## cubic AgNbO₃(210) slab, top layer half a layer of AgO, then NbO₂
DFT (r2SCAN) results
E − E_VBM of occupied surface states: 0.35 eV
isotropic surface stress f (tensile positive): -0.1 N/m

## BaCuP2O7 in P-1, (01-1) surface, ending in O over O, Ba and CuPO2
DFT (r2SCAN) results
E − E_VBM of occupied surface states: 0.57 eV
isotropic surface stress f (tensile positive): 0.3 N/m